First-principles data

orthorhombic BaSi3In (space group Fmm2, orthorhombic)
functional: HSE06
density of states within about 0.4 eV of the Fermi level: 0.290 states/eV per atom

AlB2-type tantalum diboride
functional: MN15-L
density of states within about 0.4 eV of the Fermi level: 0.324 states/eV per atom

tetragonal MnCu (space group P4/mmm, tetragonal), at the lattice parameters of MnPd
functional: LDA (VWN)
density of states within about 0.4 eV of the Fermi level: 0.769 states/eV per atom
largest spin moment on one atom: 3.648 μB

Nb3Fe3Ni3InGa2 (space group Imm2)
functional: HSE06
density of states within about 0.4 eV of the Fermi level: 0.333 states/eV per atom
spin polarisation near the Fermi level: -32.15 %
largest spin moment on one atom: 2.397 μB
energy of mixing from NbFeNiGa and NbFeNiIn in the F-43m structure: 10.01 meV/atom

Hf6Nb2CrIn3 (space group Cmmm)
functional: AM05
density of states within about 0.4 eV of the Fermi level: 0.878 states/eV per atom

orthorhombic LaScGa2 (space group Cmmm, orthorhombic)
functional: revTPSS
density of states within about 0.4 eV of the Fermi level: 0.636 states/eV per atom

tetragonal ordered TaGe0.5Si1.5 (space group P4/nmm, tetragonal)
functional: AM05
density of states within about 0.4 eV of the Fermi level: 0.283 states/eV per atom

FeN2 (space group Pnnm)
functional: r²SCAN
remark: doubtful: it relaxed to a cell whose proportions differ from the given one's by over 8%
density of states within about 0.4 eV of the Fermi level: 0.274 states/eV per atom
spin polarisation near the Fermi level: -34.91 %
largest spin moment on one atom: 1.740 μB

monoclinic Al6C3Te2S (space group C2, monoclinic)
functional: PBEsol
density of states within about 0.4 eV of the Fermi level: 0.215 states/eV per atom
highest zone-centre vibration of the computed cell: 664.1 cm⁻¹
energy of mixing from Al2CS and Al2CTe in the P-4m2 structure: 30.02 meV/atom

monoclinic Pb2GeSiTe8 (space group C2/m, monoclinic)
functional: PBEsol
density of states within about 0.4 eV of the Fermi level: 0.379 states/eV per atom

tetragonal ordered Hf0.25Ti0.75Zn (space group I4/mmm, tetragonal)
functional: r²SCAN
density of states within about 0.4 eV of the Fermi level: 0.872 states/eV per atom
highest zone-centre vibration of the computed cell: 281.4 cm⁻¹

MoSnPt2Se8 (space group P2/m)
functional: rVV10
density of states within about 0.4 eV of the Fermi level: 0.448 states/eV per atom
shear modulus (Hill average): 23.22 GPa
Young's modulus (Hill average): 59.70 GPa
Poisson's ratio (Hill average): 0.286

tetragonal Pd5Sn7 (space group I4mm, tetragonal), -4.5% [100] uniaxial strain
functional: r2SCAN+SOC
density of states within about 0.4 eV of the Fermi level: 0.345 states/eV per atom

orthorhombic Ru2PdPtO8 (space group Immm, orthorhombic)
functional: PBEsol
density of states within about 0.4 eV of the Fermi level: 0.603 states/eV per atom
highest zone-centre vibration of the computed cell: 720.6 cm⁻¹

hexagonal Ti2NbC2Si (space group P-6m2, hexagonal)
functional: LDA
density of states within about 0.4 eV of the Fermi level: 0.369 states/eV per atom

monoclinic Pd4Sn (space group P2/m, monoclinic)
functional: optB86b-vdW
density of states within about 0.4 eV of the Fermi level: 0.541 states/eV per atom

Y6AlGaN2 (space group Fm-3m)
functional: PBEsol
density of states within about 0.4 eV of the Fermi level: 0.374 states/eV per atom
shear modulus (Hill average): 71.04 GPa
Young's modulus (Hill average): 170.8 GPa
highest zone-centre vibration of the computed cell: 444.6 cm⁻¹
energy of mixing from Y3GaN and Y3AlN in the Pm-3m structure: 0.394 meV/atom
Poisson's ratio (Hill average): 0.202

BaAl3Si (space group I4mm)
functional: MS2
density of states within about 0.4 eV of the Fermi level: 0.334 states/eV per atom

trigonal Ta2TiRh9 (space group P-3m1, trigonal)
functional: PBEsol
density of states within about 0.4 eV of the Fermi level: 0.667 states/eV per atom
shear modulus (Hill average): 163.6 GPa
Young's modulus (Hill average): 411.3 GPa
elastic constant C11: 527.1 GPa
elastic constant C12: 175.0 GPa
elastic constant C13: 146.5 GPa

tetragonal SrLi (space group P4/mmm, tetragonal)
functional: PBEsol
density of states within about 0.4 eV of the Fermi level: 0.953 states/eV per atom
shear modulus (Hill average): 7.58 GPa
Young's modulus (Hill average): 19.00 GPa
highest zone-centre vibration of the computed cell: 238.2 cm⁻¹
Poisson's ratio (Hill average): 0.254
longitudinal speed of sound in a polycrystal: 3.280 km/s

Ta3SnPb2Se6 (space group P-62m)
functional: r²SCAN
density of states within about 0.4 eV of the Fermi level: 0.405 states/eV per atom
highest zone-centre vibration of the computed cell: 275.8 cm⁻¹
energy of mixing from TaSnSe2 and TaPbSe2 in the P-6m2 structure: 0.933 meV/atom

orthorhombic CuIn2Sn2 (space group Fmm2, orthorhombic)
functional: r²SCAN
remark: doubtful: it relaxed to a cell whose proportions differ from the given one's by over 8%
density of states within about 0.4 eV of the Fermi level: 0.440 states/eV per atom
highest zone-centre vibration of the computed cell: 141.4 cm⁻¹

monoclinic NbS2 (niobium disulphide) (space group C2/m, monoclinic)
functional: r2SCAN+D3(BJ)
density of states within about 0.4 eV of the Fermi level: 0.512 states/eV per atom
highest zone-centre vibration of the computed cell: 401.6 cm⁻¹

orthorhombic Ca3YLu2Ni6 (space group Cmmm, orthorhombic), at the lattice parameters of Ca3YLu2Rh6
functional: r2SCAN+rVV10
density of states within about 0.4 eV of the Fermi level: 0.586 states/eV per atom

cubic Ag3Sn (space group Pm-3m, cubic)
functional: rSCAN
density of states within about 0.4 eV of the Fermi level: 0.317 states/eV per atom

monoclinic TaSeS (space group P2/m, monoclinic), at the lattice parameters of PtSeS
functional: LDA
density of states within about 0.4 eV of the Fermi level: 0.624 states/eV per atom

cubic ordered Zn0.75Cd0.25S (space group Pm-3m, cubic)
functional: PBEsol
density of states within about 0.4 eV of the Fermi level: 0.187 states/eV per atom
highest zone-centre vibration of the computed cell: 314.7 cm⁻¹

rhombohedral SnSi6C2Ge5 (space group R3m, rhombohedral)
functional: N12
density of states within about 0.4 eV of the Fermi level: 0.077 states/eV per atom

orthorhombic TiTa2W (space group Immm, orthorhombic)
functional: r²SCAN
density of states within about 0.4 eV of the Fermi level: 1.094 states/eV per atom
highest zone-centre vibration of the computed cell: 239.9 cm⁻¹

monoclinic La3P2Se (space group C2/m, monoclinic)
functional: HSE06
density of states within about 0.4 eV of the Fermi level: 0.233 states/eV per atom

Ni3Sn-type Ti3In
functional: LDA
density of states within about 0.4 eV of the Fermi level: 1.321 states/eV per atom

CdCrSn (space group P4/nmm)
functional: optB86b-vdW
density of states within about 0.4 eV of the Fermi level: 0.660 states/eV per atom
largest spin moment on one atom: 3.243 μB